DFT results

Ag₄Ca₅Pd [#123], (101) surface plane, 14.1 Å film
functional: DFT-PBEsol
work function: 3.27 eV

AsNi₃S, slab cut parallel to the (010) plane, about 13 Å thick (on the ordered crystal's own axes)
functional: DFT-HSE06
work function: 4.90 eV

La2CoCuO6 [R-3], (11-20) surface, 5.5 Å film
functional: DFT-PBEsol
work function: 5.15 eV

PdAu [Pmma], (100) surface, 9.3 Å film
functional: r2SCAN+SOC
work function: 5.31 eV

AlS₂Sn [#140], (100) surface plane, 7.8 Å film
functional: DFT-PBEsol
work function: 3.88 eV

Co4Ni [Immm], (010) surface, 5.2 Å film
functional: DFT-PBEsol
work function: 4.91 eV

TaSn2 [P6222], (11-20) surface, 11.6 Å film
functional: DFT-HSE06
work function: 4.22 eV

Zr3CuAl3Si2 [P-62m], (10-10) surface, 17.4 Å film
functional: DFT (LDA)
work function: 3.80 eV

Ag₂HfTi [#99], (110) surface plane, 4.7 Å film
functional: DFT-HSE06
work function: 4.00 eV

Sb₃Ti₅, slab cut parallel to the (101) plane, about 7 Å thick, with Zr for the outermost Ti
functional: DFT-HSE06
work function: 3.68 eV

MoV, slab cut parallel to the (001) plane, about 12 Å thick ({100} on the underlying cubic axes)
functional: DFT-PBEsol
work function: 4.14 eV

Ti4CoAl3 [Cm], (010) surface, 6.0 Å film
functional: DFT-HSE06
remark: doubtful: the cells may differ in a second way, such as a distortion that only some of them made, so their differences needn't come from the stated change
work function: 3.88 eV